Simulation summary

crystal & space group & case & method & remark & result & experiment \\
\hline
ordered AlP$_{0.5}$As$_{0.5}$ & #115 & - & PET-MAD-S 1.6 (machine-learned potential) & without LO-TO splitting & highest phonon wavenumber at q = 0 (without LO–TO splitting) 409 cm⁻¹ & - \\
NaSbTe$_2$ & #166 & - & GGA-PBEsol & - & a-axis lattice constant 4.357 Å; cell length c 22.53 Å; density 5.378 g cm⁻³; average nearest-neighbor distance ⟨d$_{NN}$⟩ 3.100 Å; shortest Sb–neighbor distance in the first coordination shell 3.059 Å; maximum first-shell bond length around antimony 3.059 Å & NaSbTe2 (cubic, Fm-3m): density 5.24 g/cm³ (X-ray density, metastable, quenched) \\
Nb$_6$PtAl & #200 & - & GGA-PBEsol & doubtful & N(E) within ~0.2 eV of E$_F$ 1.449 states/eV per atom & - \\
CrN & I4/mmm & -3% biaxial strain in the (001) plane & CHGNet 0.3.0 (machine-learned potential) & - & strain energy E$_s$ 10.29 meV/atom; ⟨σ$_∥$⟩ (tension positive) -6.228 GPa & - \\